zinc-blende aluminum phosphide (F-43m, #216), -1.5% [110] uniaxial strain by PET-OMat-S (machine-learned potential) => energy difference ΔE with respect to the unstrained lattice 1.958 meV/atom, σ (uniaxial, tension positive) -1.972 GPa